Calculations on Nb₁₀Si₇ (space group P3̄1m) with r²SCAN yield an elastic constant C11 of 376 GPa, an elastic constant C12 of 120 GPa, an elastic constant C13 of 106 GPa, an elastic constant C33 of 363 GPa, an elastic constant C44 of 96.7 GPa and an elastic constant C15 of 14.6 GPa.

With r²SCAN, we obtain for Na2AcIO6 (space group P21/c) a mh* (⊥ ab plane) of 1.8 m₀, a mh* along b of 5.5 m₀ and a hole effective mass along a of 6.9 m₀.

Calculations on Ag₄Au₄Sb (space group I4/mmm) with r²SCAN yield an interband contribution to ε2 at 3 eV of 6.8 and an interband contribution to ε2 at 5 eV of 4.6.

Calculations on K3SrF7 (space group Cm) with r²SCAN yield a mean atomic volume of 19.6 A^3/atom.